1. a-Si3N4 with 4.3 NH2/nm² and 4.3 NH/nm², bis(2,4-dimethylpentadienyl)ruthenium adsorbed on a full inhibitor layer of acetic acid (bound by AcOH + NH2* → C2H3O2* + NH3; 4.3 per nm²), less one molecule per cell,, 1.16 nm² of surface per supercell: r2SCAN+rVV10 (remark: one patch of a glass that a learned potential made; the slab has a lower form) closest H···O contact, H of the molecule to O of an inhibitor 2.32 Å, z-position of the precursor Ru relative to the top heavy atom of the undisturbed layer 1.3 Å, net QTAIM (Bader) charge of the adsorbed species 0.03 e